DFT results

At the r2SCAN+rVV10 level, Li2YAcTe4 [P2/m] shows a ΔHf of -1.54 eV/atom.
At the r2SCAN+rVV10 level, Rb7H5S [Cmcm] shows an electron effective mass along [100] of 1.2 m₀, an electron effective mass along the c axis of 2.2 m₀ and an electron effective mass along b of 3.2 m₀.
According to r2SCAN shifted to the HSE06 gap, Ba2BiNbO6 [C2/m] has a RI at 589 nm (along b) of 2.35, a refractive index n at 6° from [100] (λ = 589 nm) of 2.35 and a refractive index at 589 nm approximately along c* of 2.36.
At the r2SCAN level, MgAuZn2 [Pmmn] shows an ε2^inter(3 eV) of 13 and an ε2^inter(5 eV) of 2.7.
According to r2SCAN, Ca2Zn2Sn3 [Cmcm] has a free-carrier plasma energy without interband screening of 3.13 eV, a lowest bare plasma energy over all polarisations of 1.98 eV, a lowest plasmon energy of 12.86 eV, an absorptance averaged over the solar spectrum in the opaque limit of 41 %, a visible transmittance T_vis at a film thickness of 10 nm of 18 % and an energy width ΔE of the hyperbolic window of 0.00 eV.
At the r2SCAN+rVV10 level, C8H12IN3 [P-1] shows an average QTAIM atomic volume of C of 9.4 Å3, an average QTAIM atomic volume of H of 6.4 Å3, an average QTAIM atomic volume of N of 15.2 Å3 and an average QTAIM atomic volume of I of 57.8 Å3.
According to r2SCAN, Zr4Ru5In [P4/mmm] has an average partial charge on zirconium by Bader partitioning of 1.58 e, an average partial charge on ruthenium by Bader partitioning of -1.35 e and an average partial charge on indium by Bader partitioning of 0.45 e.
At the r2SCAN level, MnCoNiAl [F-43m] shows an ε2^inter(0.5 eV) of 5.6, an ε2^inter(0.75 eV) of 4.1, an ε2^inter(1 eV) of 4.9, an ε2^inter(1.25 eV) of 7.6, an ε2^inter(1.5 eV) of 9.6 and an ε2^inter(2 eV) of 21.
According to r2SCAN+rVV10, CsGeClF2 [P2_1/m] has a conduction-band effective mass of 2.00 m₀.
According to r2SCAN, Ga2Al [C2/m] has a bulk resistivity times mean free path along the axis where the product is largest of 7.24 ×10⁻¹⁶ Ω m².
At the r2SCAN level, Cu3GaS4 [I-42m] shows an ε2^inter(0.5 eV) of 38, an ε2^inter(0.75 eV) of 12, an ε2^inter(1 eV) of 4.8, an ε2^inter(1.25 eV) of 2.4, an ε2^inter(1.5 eV) of 1.1 and an ε2^inter(2 eV) of 0.49.
At the r2SCAN + SOC level, LiTlAl2Br8 [P-3] shows an energy separation of the spin-split valence bands of 0.00 meV, a valence-band spin-splitting constant of 0.00 eV Å, a conduction band spin-splitting energy of 0.00 meV and a conduction-band spin-splitting coefficient α of 0.00 eV Å.
At the r2SCAN level, Pu2Ni2Sn [P4/mbm] shows a D(EF) of 1.31 per eV per atom.
At the r2SCAN+rVV10 level, CaAl2Br8 [C2/c] shows a ΔHf of -1.54 eV/atom.
At the r2SCAN level, Ag6ScF12 [R-3] shows a volume per atom of 14.7 Å^3/atom.
At the r2SCAN level, MnFeRuGe [F-43m] shows an electron occupation of the 4s subshell per germanium atom of 1.4, a Ge 4s-band center vs. EF (occupied states) of -10.05 eV, an electron occupation of the 4p subshell per germanium atom of 3.1 and a Ge 4p-band center vs. EF (occupied states) of -4.56 eV.
At the r2SCAN+rVV10 level, Rb4HgBr6 [R-3c] shows a ΔHf of -1.62 eV/atom.
At the r2SCAN level, Cr2VSe4 [C2/m] shows an effective hole mass mh along the reciprocal axis a* of 1.0 m₀, a hole effective mass along b of 1.0 m₀ and a hole mass parallel to the c-axis of 1.6 m₀.
According to r2SCAN, Gd3AlS6 [Cmc2_1] has an electron DOS effective mass of 3.6 m₀, a conduction-band effective DOS at 300 K of 1.7e+20 cm⁻³, an energy distance to the next-lowest conduction band with the same spin orientation of 0.11 eV, an effective mass (holes) of 1.6 m₀, a mdh* of 3.3 m₀ and an effective density of states in the valence band at 300 K of 1.5e+20 cm⁻³.
According to r2SCAN, Sr2MoO5 [C2/m] has a ΔHf of -2.74 eV/atom.
At the r2SCAN+U level, MnSn3(PO4)4 [Pm] shows an AFM–PM transition temperature TN of 3.3 K, a mean-field estimate of the ordering temperature of 8.4 K, a Weiss temperature of -8.3 K, an energy span of the magnon dispersion of 0.87 meV, a maximum magnon velocity of 0.68 km/s and a minimum spin-wave velocity of 0.04 km/s.
According to HSE06, Rb2XeF8 [Imm2] has a calculated band gap of 4.41 eV.
According to r2SCAN, MgNb2B6 [P6/mmm] has a ΔHf of -0.63 eV/atom.
According to r2SCAN, BaIr4B4 [P4_2/n] has a single-crystal elastic constant C11 of 311 GPa, a single-crystal elastic constant C12 of 128 GPa, a single-crystal elastic constant C13 of 188 GPa, a single-crystal elastic constant C33 of 377 GPa, a single-crystal elastic constant C44 of 94.4 GPa and a single-crystal elastic constant C66 of 99.7 GPa.